Calculated properties

At the r2SCAN level, Ti16C5N3 (space group R-3m, No. 166) shows a calculated electronic band gap of 0.00 eV. At the HSE06 level, CaCu2SnSe4 (space group I-42m, No. 121) shows a calculated electronic band gap of 1.39 eV.